DFT results

We ran r²SCAN+rVV10 on Al$_3$Sc$_5$ (100) in I4/mmm, No. 139 (10.9-Å-thick slab) and found that its workfunction is 3.57 eV.

We ran DFT-HSE06 on the (110) surface of WPt5Zn4 in P4/mmm (7.9 Å film) and found that its workfunction is 4.74 eV.

We ran r²SCAN+SOC on the (110) surface of HfPdCu in I4mm (9.5 Å film) and found that its workfunction is 4.35 eV.

We ran HSE12s on Ni$_4$Rh (110) in I4/mmm, No. 139 (5.4-Å-thick slab) (remark: doubtful: the run may have ended in a false, metastable or unconverged electronic or spin state) and found that its workfunction is 4.22 eV.